{"formula": "C1 N4 Zr5", "sg": "R-3m", "xc": "r2SCAN meta-GGA", "field gradient Vzz (C) [×10²¹ V/m²]": 0.29, "field gradient's asymmetry (C)": 0.00}
{"formula": "C8H10Cl2N6Zn", "sg": "C2/c", "xc": "r²SCAN+rVV10", "field gradient Vzz (Zn) [×10²¹ V/m²]": 2.90, "field gradient's asymmetry (Zn)": 0.55, "quadrupole coupling size (Zn) [MHz]": 8.57, "highest NQR line (Zn) [MHz]": 2.44, "field gradient Vzz (Cl) [×10²¹ V/m²]": 11.0, "field gradient's asymmetry (Cl)": 0.12}
{"formula": "Cl6 U1 Y1", "sg": "R-3", "xc": "r²SCAN+U", "field gradient Vzz (Y) [×10²¹ V/m²]": -0.42, "field gradient's asymmetry (Y)": 0.00, "field gradient Vzz (Cl) [×10²¹ V/m²]": 6.11, "field gradient's asymmetry (Cl)": 0.35, "quadrupole coupling size (Cl) [MHz]": 12.1, "highest NQR line (Cl) [MHz]": 6.16}
{"formula": "C7H5Br2O2Re", "sg": "P21/m", "xc": "r²SCAN+rVV10", "field gradient Vzz (Re) [×10²¹ V/m²]": 21.2, "field gradient's asymmetry (Re)": 0.48, "quadrupole coupling size (Re) [MHz]": 993, "highest NQR line (Re) [MHz]": 286, "field gradient Vzz (O) [×10²¹ V/m²]": -0.69, "field gradient's asymmetry (O)": 0.65}
{"formula": "Ga7 Sc1", "sg": "Fm-3m", "xc": "r2SCAN meta-GGA", "field gradient Vzz (Sc) [×10²¹ V/m²]": 0.00}
{"formula": "Au2ScO4", "sg": "C2/c", "xc": "r2SCAN meta-GGA", "field gradient Vzz (Sc) [×10²¹ V/m²]": 2.39, "field gradient's asymmetry (Sc)": 0.76, "quadrupole coupling size (Sc) [MHz]": 12.7, "highest NQR line (Sc) [MHz]": 2.56}
{"formula": "B10 Ca5 O30 Sn4 Ti1", "sg": "P-1", "xc": "r2SCAN meta-GGA", "field gradient Vzz (Ti) [×10²¹ V/m²]": -0.85, "field gradient's asymmetry (Ti)": 0.86, "quadrupole coupling size (Ti) [MHz]": 5.06, "highest NQR line (Ti) [MHz]": 0.999}
{"formula": "Ni3 Sn2 Sr1", "sg": "P63/mmc", "xc": "r2SCAN meta-GGA", "field gradient Vzz (Sr) [×10²¹ V/m²]": -2.39, "field gradient's asymmetry (Sr)": 0.00, "quadrupole coupling size (Sr) [MHz]": 17.6, "highest NQR line (Sr) [MHz]": 2.94, "field gradient Vzz (Sn) [×10²¹ V/m²]": 2.01, "field gradient's asymmetry (Sn)": 0.00}
{"formula": "Au1 Bi2 Cs3 K2", "sg": "R-3m", "xc": "r²SCAN+rVV10", "field gradient Vzz (K) [×10²¹ V/m²]": 1.28, "field gradient's asymmetry (K)": 0.00, "quadrupole coupling size (K) [MHz]": 1.87, "highest NQR line (K) [MHz]": 0.934, "field gradient Vzz (Bi) [×10²¹ V/m²]": 35.7, "field gradient's asymmetry (Bi)": 0.00}
{"formula": "C2H3N3O5SZn2", "sg": "Pnma", "xc": "r²SCAN+rVV10", "field gradient Vzz (C) [×10²¹ V/m²]": -2.30, "field gradient's asymmetry (C)": 0.57, "field gradient Vzz (S) [×10²¹ V/m²]": -1.78, "field gradient's asymmetry (S)": 0.04, "quadrupole coupling size (S) [MHz]": 2.99, "highest NQR line (S) [MHz]": 1.50}
{"formula": "Ca1 Ni2 O4", "sg": "C2/m", "xc": "r²SCAN+U", "field gradient Vzz (Ca) [×10²¹ V/m²]": 2.27, "field gradient's asymmetry (Ca)": 0.30, "quadrupole coupling size (Ca) [MHz]": 2.24, "highest NQR line (Ca) [MHz]": 0.476}
{"formula": "Nb1 Pd2 Ru1", "sg": "Pmma", "xc": "r2SCAN meta-GGA", "field gradient Vzz (Nb) [×10²¹ V/m²]": -2.47, "field gradient's asymmetry (Nb)": 0.91, "quadrupole coupling size (Nb) [MHz]": 19.1, "highest NQR line (Nb) [MHz]": 2.96, "field gradient Vzz (Ru) [×10²¹ V/m²]": -4.78, "field gradient's asymmetry (Ru)": 0.61}
{"formula": "RaMn2Cm2O7", "sg": "I4/mmm", "xc": "r²SCAN+U", "field gradient Vzz (Ra) [×10²¹ V/m²]": 23.4, "field gradient's asymmetry (Ra)": 0.00, "field gradient Vzz (Mn) [×10²¹ V/m²]": 0.74, "field gradient's asymmetry (Mn)": 0.00, "quadrupole coupling size (Mn) [MHz]": 5.94, "highest NQR line (Mn) [MHz]": 1.78}
{"formula": "Pt1 Rh1 V1", "sg": "C2/m", "xc": "r2SCAN meta-GGA", "field gradient Vzz (V) [×10²¹ V/m²]": -2.16, "field gradient's asymmetry (V)": 0.66, "quadrupole coupling size (V) [MHz]": 2.72, "highest NQR line (V) [MHz]": 0.556, "field gradient Vzz (Rh) [×10²¹ V/m²]": 2.18, "field gradient's asymmetry (Rh)": 0.45}
{"formula": "Sc2MgC", "sg": "P63/mmc", "xc": "r2SCAN meta-GGA", "field gradient Vzz (Sc) [×10²¹ V/m²]": 0.98, "field gradient's asymmetry (Sc)": 0.00, "quadrupole coupling size (Sc) [MHz]": 5.23, "highest NQR line (Sc) [MHz]": 1.12, "field gradient Vzz (Mg) [×10²¹ V/m²]": -1.20, "field gradient's asymmetry (Mg)": 0.00}
{"formula": "Cs1 F2 O2 P1", "sg": "Pnma", "xc": "r2SCAN meta-GGA", "field gradient Vzz (O) [×10²¹ V/m²]": 7.63, "field gradient's asymmetry (O)": 0.22, "quadrupole coupling size (O) [MHz]": 4.72, "highest NQR line (O) [MHz]": 1.40}
{"formula": "Ag1 Cl6 H1 Rb2", "sg": "P21/c", "xc": "r²SCAN+rVV10", "field gradient Vzz (Rb) [×10²¹ V/m²]": 2.54, "field gradient's asymmetry (Rb)": 0.46, "quadrupole coupling size (Rb) [MHz]": 8.19, "highest NQR line (Rb) [MHz]": 4.24, "field gradient Vzz (Ag) [×10²¹ V/m²]": -3.59, "field gradient's asymmetry (Ag)": 0.37}
{"formula": "Au1 Ba1 Ga2 Pd1", "sg": "P4/nmm", "xc": "r2SCAN meta-GGA", "field gradient Vzz (Pd) [×10²¹ V/m²]": 9.17, "field gradient's asymmetry (Pd)": 0.00, "quadrupole coupling size (Pd) [MHz]": 146, "highest NQR line (Pd) [MHz]": 43.9}
{"formula": "Ba1 Ge2 Y1 Zn2", "sg": "P-3m1", "xc": "r2SCAN meta-GGA", "field gradient Vzz (Ba) [×10²¹ V/m²]": -7.35, "field gradient's asymmetry (Ba)": 0.00, "quadrupole coupling size (Ba) [MHz]": 42.0, "highest NQR line (Ba) [MHz]": 21.0, "field gradient Vzz (Y) [×10²¹ V/m²]": 0.97, "field gradient's asymmetry (Y)": 0.00}
{"formula": "Al1 Ru1 W1", "sg": "Cmcm", "xc": "r2SCAN meta-GGA", "field gradient Vzz (Al) [×10²¹ V/m²]": -0.50, "field gradient's asymmetry (Al)": 0.35, "quadrupole coupling size (Al) [MHz]": 1.76, "highest NQR line (Al) [MHz]": 0.517}
{"formula": "Al6 La1 Sc1", "sg": "P-6m2", "xc": "r2SCAN meta-GGA", "field gradient Vzz (La) [×10²¹ V/m²]": 2.81, "field gradient's asymmetry (La)": 0.00, "quadrupole coupling size (La) [MHz]": 14.0, "highest NQR line (La) [MHz]": 3.00, "field gradient Vzz (Sc) [×10²¹ V/m²]": 0.47, "field gradient's asymmetry (Sc)": 0.00}
{"formula": "Ta2TeO8", "sg": "C2/m", "xc": "r2SCAN meta-GGA", "field gradient Vzz (Ta) [×10²¹ V/m²]": -13.3, "field gradient's asymmetry (Ta)": 0.05, "quadrupole coupling size (Ta) [MHz]": 1018, "highest NQR line (Ta) [MHz]": 218, "field gradient Vzz (Te) [×10²¹ V/m²]": -8.58, "field gradient's asymmetry (Te)": 0.36}
{"formula": "PdRhTe3", "sg": "Cmc21", "xc": "r2SCAN meta-GGA", "field gradient Vzz (Pd) [×10²¹ V/m²]": -4.21, "field gradient's asymmetry (Pd)": 0.79, "quadrupole coupling size (Pd) [MHz]": 67.2, "highest NQR line (Pd) [MHz]": 18.4, "field gradient Vzz (Rh) [×10²¹ V/m²]": -1.96, "field gradient's asymmetry (Rh)": 0.80}
{"formula": "Ce1 Ga1 O3", "sg": "Pnma", "xc": "r²SCAN+U", "field gradient Vzz (Ga) [×10²¹ V/m²]": -0.37, "field gradient's asymmetry (Ga)": 0.57, "quadrupole coupling size (Ga) [MHz]": 1.51, "highest NQR line (Ga) [MHz]": 0.797}